{"formula": "a C dangling bond (backed by three Si) near the interface of SiO2 on 4H-SiC(11-20)", "case": "0.8 Å into the 4H-SiC from interface 1, total charge 0, reaction: C• + H2 → C-H + H", "xc": "LC-ωPBE + transition-state theory with a kT/h prefactor", "remark": "one path at one site in one model; the same calculation in HSE06 missed its lab check", "log₁₀ of the forward reaction rate (s⁻¹) including zero-point energy at 125 °C": 9.1, "log₁₀ of the forward reaction rate (s⁻¹) including zero-point energy at 400 °C": 10.9, "log10 k_−1 (k_−1 in s⁻¹, reverse step, ZPE-corrected) at 125 °C": 5.8, "log10 k_−1 (k_−1 in s⁻¹, reverse step, ZPE-corrected) at 400 °C": 8.9}
{"formula": "O vacancy in the vicinity of the a-InGaZnO4/a-SiO2 interface (model no. 2)", "case": "3.4 Å into the amorphous InGaZnO4 from interface 2, total charge 0, reaction: the O vacancy + H2 → 2 H on its cations", "xc": "HISS + transition-state theory with a kT/h prefactor", "remark": "one path at one site in one model; not checked against measurements", "log₁₀ of the forward reaction rate (s⁻¹) including zero-point energy at 125 °C": 7.6, "log₁₀ of the forward reaction rate (s⁻¹) including zero-point energy at 400 °C": 10.0, "log10 k_−1 (k_−1 in s⁻¹, reverse step, ZPE-corrected) at 125 °C": 2.1, "log10 k_−1 (k_−1 in s⁻¹, reverse step, ZPE-corrected) at 400 °C": 6.7}